formula & symmetry & system & functional & remark & net spin moment of the cell [μB] & largest spin moment on one atom [μB] \\
\hline
In7AlP8 & Fmm2 & neutral P-on-In antisite (site 1 of 3), 32-atom cell & PBEsol & doubtful & 0.164 & 0.023 \\